DFT results

the gas-phase protolysis YCp3 + HCl → YCp2Cl + CpH was studied in ωB97X-D3(BJ), where its Y-Cl distance (new bond in the first product) equals 2.50 Å, its Y-Cl Mayer bond order (new bond in the first product) equals 0.95, its Hirshfeld charge on the Y in the first product equals 0.59 e, its H-C distance (new bond in the second product) equals 1.11 Å and its H-C Mayer bond order (new bond in the second product) equals 0.92.